PBE0-D3(BJ) run on the gas-phase reaction GaEt3 + NH3 → GaEt2(NH2) + C2H6 (remark: not checked against measurements; the barrier from the reactants' complex may be much higher) finished: ΔH‡ (298 K), one step, relative to separated reactants = 55.6 kJ/mol, entropy of the transition state relative to the separated reactants at 298 K and 1 bar, single step = -150 J/(mol K)
ωB97M(2)//PBE0-D3(BJ) run on gas-phase reaction SnMe3(NHiPr) → SnHMe3 + HN=CMe2 (remark: not checked against measurements) finished: single-step enthalpy barrier at 298 K = 237.7 kJ/mol
r2SCAN-D4//ωB97X-D3(BJ) (ωB97X-V for some structures) run on gas-phase ligand-exchange reaction WCl6 + Zn(C2H5)2 → W(C2H5)Cl5 + Zn(C2H5)Cl (remark: not checked against measurements) finished: 298 K activation enthalpy for the singlet channel measured from the separated-reactant asymptote = 52.2 kJ/mol
ωB97M-V//ωB97X-D3(BJ) run on reaction TaCl5(g) + Si2Cl6(g) → Ta(SiCl3)Cl4(g) + SiCl4(g) (remark: not checked against measurements; a far lower saddle may exist) finished: 298 K activation enthalpy for the singlet channel measured from the separated-reactant asymptote = 167.9 kJ/mol
r2SCAN-D4//ωB97X-D3(BJ) run on gas-phase oxygen transfer Ir(acac)(CO) + N2O → IrO(acac)(CO) + N2, acac: acetylacetonate (remark: the same calculation in ωB97M-V missed its lab check on activation energies; strong spin-orbit coupling is left out) finished: enthalpy of activation at 298 K (triplet pathway, from separated reactants) = 53.5 kJ/mol
r2SCAN+rVV10//PBE0-D3(BJ) run on gas-phase reaction CH3N(CH3)CH2CH2NCH2 → HN(CH3)2 + CH2CHNCH2 (remark: the same calculation in ωB97M-V missed its lab check on main-group barriers) finished: single-step activation enthalpy at 298 K = 203.1 kJ/mol
ωB97M-V//ωB97X-D3(BJ) run on gas-phase abstraction Ru(cymene)(tmm) + H → Ru(cyclo[C(CH(CH3)2)CHCHC(CH2)CHCH])(tmm) + H2, cymene: p-cymene, tmm: trimethylenemethane (remark: this method missed its lab check on activation energies) finished: enthalpy barrier at 298 K with respect to the free reactants on the doublet potential energy surface = 27.2 kJ/mol
PBE0-D3(BJ)//ωB97X-D3(BJ) run on the gas-phase reaction MoCp2 + SiH3OH → MoH(OSiH3)Cp2, second reactant: a molecular model of a lone silanol, in its smallest model; surface modeled: silica (remark: not checked against measurements) finished: enthalpy of activation at 298 K (triplet pathway, from separated reactants) = 96.8 kJ/mol
CCSD(T)//PBE0-D3(BJ) run on gas-phase reaction BiH2(NEt2) → BiH + HNEt2 (remark: not checked against measurements; the products need a change of spin) finished: single-step enthalpy barrier at 298 K = 125.0 kJ/mol
r2SCAN-D4//PBE0-D3(BJ) run on gas-phase reaction AlH2(NEt2) → AlH3 + EtN=CHMe (remark: not checked against measurements; the saddle lies below the separated products) finished: single-step enthalpy barrier at 298 K = 117.6 kJ/mol
r2SCAN-D4//PBE0-D3(BJ) run on gas-phase reaction TiCp2Cl2 + SiH4 → TiCp2HCl + SiH3Cl (remark: not checked against measurements) finished: ΔH‡ (298 K), one step, relative to separated reactants = 115.9 kJ/mol
r2SCAN-D4//ωB97X-D3(BJ) run on the gas-phase protolysis WCl5 + HN(CH3)2 → W(N(CH3)2)Cl4 + HCl (remark: the same calculation in ωB97M-V missed its lab check on activation energies; strong spin-orbit coupling is left out) finished: enthalpy barrier at 298 K with respect to the free reactants on the doublet potential energy surface = 6.0 kJ/mol